Computed values

Task: estimate the MVS result for ZrPtS2Te2 (space group P3m1).
Answer: calculated band gap 0.00 eV

Q: What does DFT-r2SCAN give for V (space group Pm-3n)?
A: The density is 6.242 g/cm³, the mean distance to the nearest neighbour is 2.454 Å, the lattice constant a is 4.768 Å and the shortest distance from V to another atom is 2.384 Å.
Experimentally, V (Im-3m) has a density of 6100 kg/m³ (at STP).